Q: What does VASP (PBEsol) give for GaAs with 25% AlAs, doped with 10^18.8 cm⁻³ Be, grown at 400 °C with anion share 1 and 10^−1 bar of hydrogen, annealed at 400 °C (remark: in holes, at the solubility limit)?
A: The log10 of the doping limit per cm³ is 19.62.